alpha-AlLiO₄Si (#146) / r2SCAN / theoretical least direct gap 5.98 eV
trigonal Cr₃O₈Rb (#147) / r²SCAN+U / theoretical least direct gap 2.03 eV
monoclinic ORbTl (#12) / HSE06 / theoretical least direct gap 2.59 eV
tetragonal MgSe₂Zn (#122) / HSE06 / theoretical least direct gap 3.01 eV
tetragonal AlLiS₂ (#92) / HSE06 / theoretical least direct gap 5.01 eV
tetragonal BiO₈ScV₂ (#119) / HSE06 / theoretical least direct gap 3.89 eV
MgBeGa2Te5 (P1) / HSE06 / theoretical least direct gap 2.33 eV
monoclinic AsBiFr₂Sr₂ (#11) / HSE06 / theoretical least direct gap 1.49 eV